At the r2SCAN+D3(BJ) level, HgCd2S2Se [P3m1] (remark: doubtful: it includes the strain energy of another functional's geometry) shows a heat of formation of -0.60 eV per atom. According to PBE+D3(BJ), TaWS2Se2 [P-6m2] has a heat of formation of -0.82 eV per atom. According to PET-OMat-S (machine-learned potential), 1T-ferrous chloride (remark: doubtful: it includes the strain energy of another functional's geometry) has a heat of formation of -0.88 eV per atom. In the lab, FeCl2 (lawrencite, R-3m) shows a formation enthalpy of -341.8 kJ/mol, or -1.181 eV/atom (298 K). According to DFT-PBE, Ag2CuTeS3Cl [Cm] has a heat of formation of -0.20 eV per atom. According to DFT-PBE, Co2NiSi6 [P-3m1] (remark: doubtful: it includes the strain energy of another functional's geometry) has a heat of formation of -0.40 eV per atom. According to DFT (LDA), BiSbSeTe2 [R3m] (remark: doubtful: it includes the strain energy of another functional's geometry) has a heat of formation of -0.20 eV per atom. At the PET-OMAD-S (machine-learned potential) level, Cd10SeSTe8 [Pm] shows a heat of formation of -0.40 eV per atom. According to MACE-MPA-0 (machine-learned potential), Ga6P5N [P31m] has a heat of formation of -0.36 eV per atom.